Computed values

RhCoNi2 [C2/m] was studied in SevenNet-l3i5 (machine-learned potential), where its shear modulus (VRH average) equals 98.92 GPa, its Hill-averaged Young's modulus equals 262.6 GPa, its ν$_H$ equals 0.327, its longitudinal sound velocity v$_l$ (polycrystalline) equals 6.224 km s⁻¹, its shear sound speed (polycrystalline) equals 3.153 km s⁻¹ and its Debye temperature Θ$_D$ from the average sound velocity equals 464.2 K.
zinc blende SiGe [F-43m] was studied in WC, where its shear modulus (VRH average) equals 56.32 GPa, its Hill-averaged Young's modulus equals 137.4 GPa, its single-crystal elastic constant C11 equals 137.8 GPa, its single-crystal elastic constant C12 equals 53.72 GPa and its single-crystal elastic constant C44 equals 68.54 GPa.
When SnBaO3 (Pm-3m) is measured, the shear modulus is 99.9 GPa (cubic, ceramic), the Young's modulus is 244 GPa (ceramic, 298 K, 95% dense) and the Poisson's ratio is 0.22 (cubic, ceramic, 298 K, about 95% dense, derived from measured E and G). Within LDA, perovskite SnBaO$_3$ is found to have a shear modulus (VRH average) of 103.6 GPa, a Hill-averaged Young's modulus of 256.8 GPa, a single-crystal elastic constant C11 of 307.2 GPa, a single-crystal elastic constant C12 of 92.90 GPa, a single-crystal elastic constant C44 of 101.2 GPa and a ν$_H$ of 0.240.
Within PET-MAD-S 1.6+D3(BJ) (machine-learned potential), monoclinic Al$_2$Ga$_2$InP$_5$ [Cm] is found to have a shear modulus (VRH average) of 44.72 GPa, a Hill-averaged Young's modulus of 112.7 GPa, a ν$_H$ of 0.261, an empirically predicted hardness H$_V$ of 6.753 GPa, a longitudinal sound velocity v$_l$ (polycrystalline) of 6.146 km s⁻¹ and a shear sound speed (polycrystalline) of 3.498 km s⁻¹.
Within EAM (force field), Ni3Ag [Cmmm] is found to have a shear modulus (VRH average) of 36.89 GPa, a Hill-averaged Young's modulus of 100.6 GPa, a ν$_H$ of 0.364, a longitudinal sound velocity v$_l$ (polycrystalline) of 4.338 km s⁻¹, a shear sound speed (polycrystalline) of 2.006 km s⁻¹ and a Debye temperature Θ$_D$ from the average sound velocity of 287.1 K.
Within MACE-MPA-0 (machine-learned potential), monoclinic In$_2$Ag$_2$SSe$_3$ [C2] is found to have a shear modulus (VRH average) of 11.55 GPa and a Hill-averaged Young's modulus of 31.73 GPa.
Within PET-OMAD-S+D3(BJ) (machine-learned potential), trigonal Cd$_6$S$_2$Se$_3$Te [P3m1] is found to have a shear modulus (VRH average) of 13.89 GPa, a Hill-averaged Young's modulus of 38.49 GPa, a single-crystal elastic constant C11 of 74.98 GPa, a single-crystal elastic constant C12 of 49.50 GPa, a single-crystal elastic constant C13 of 42.32 GPa and a single-crystal elastic constant C33 of 86.13 GPa.
Within SevenNet-0 (machine-learned potential), Ca2FeVO6 [P4/mmm] is found to have a shear modulus (VRH average) of 72.00 GPa, a Hill-averaged Young's modulus of 185.5 GPa, a single-crystal elastic constant C11 of 250.0 GPa, a single-crystal elastic constant C12 of 83.25 GPa, a single-crystal elastic constant C13 of 99.03 GPa and a single-crystal elastic constant C33 of 250.5 GPa.
cubic VGaSr$_2$O$_6$ [Fm-3m] was studied in GGA-PBEsol, where its shear modulus (VRH average) equals 102.2 GPa, its Hill-averaged Young's modulus equals 257.4 GPa, its single-crystal elastic constant C11 equals 292.5 GPa, its single-crystal elastic constant C12 equals 120.8 GPa and its single-crystal elastic constant C44 equals 114.9 GPa.
WNb3 [P4/mmm] (on the lattice of WMo3) was studied in PET-OMat-S (machine-learned potential), where its shear modulus (VRH average) equals 48.56 GPa, its Hill-averaged Young's modulus equals 138.5 GPa, its single-crystal elastic constant C11 equals 374.0 GPa, its single-crystal elastic constant C12 equals 301.9 GPa, its single-crystal elastic constant C13 equals 261.1 GPa and its single-crystal elastic constant C33 equals 413.6 GPa.
Within PET-OMAD-S (machine-learned potential), ZrNb7N8 [Pmmm] is found to have a shear modulus (VRH average) of 152.1 GPa and a Hill-averaged Young's modulus of 392.7 GPa.
Within PET-OMAD-S (machine-learned potential), orthorhombic TaTiSiGe [Pmm2] is found to have a shear modulus (VRH average) of 66.79 GPa and a Hill-averaged Young's modulus of 174.5 GPa.
Mg3ZnO4 [P4/mmm] was studied in WC, where its shear modulus (VRH average) equals 109.5 GPa, its Hill-averaged Young's modulus equals 269.0 GPa and its relative energy vs. the Pm-3m polymorph equals 2.70 meV per atom.
alpha-NaOH was studied in SevenNet-0 (machine-learned potential), where its shear modulus (VRH average) equals 12.62 GPa, its Hill-averaged Young's modulus equals 31.81 GPa, its relative energy vs. the P21/m polymorph equals 0.00 meV per atom, its ν$_H$ equals 0.260, its longitudinal sound velocity v$_l$ (polycrystalline) equals 4.450 km s⁻¹ and its shear sound speed (polycrystalline) equals 2.534 km s⁻¹.
Mn2FePt9 [P4/mmm] was studied in SevenNet-0 (machine-learned potential), where its shear modulus (VRH average) equals 45.79 GPa, its Hill-averaged Young's modulus equals 128.7 GPa, its single-crystal elastic constant C11 equals 268.5 GPa, its single-crystal elastic constant C12 equals 199.3 GPa, its single-crystal elastic constant C13 equals 204.3 GPa and its single-crystal elastic constant C33 equals 277.6 GPa.
Within MACE-MPA-0 (machine-learned potential), HfNbTi2O8 [P2] is found to have a shear modulus (VRH average) of 35.44 GPa, a Hill-averaged Young's modulus of 98.66 GPa, a ν$_H$ of 0.392, a longitudinal sound velocity v$_l$ (polycrystalline) of 6.126 km s⁻¹, a shear sound speed (polycrystalline) of 2.582 km s⁻¹ and a Debye temperature Θ$_D$ from the average sound velocity of 370.8 K.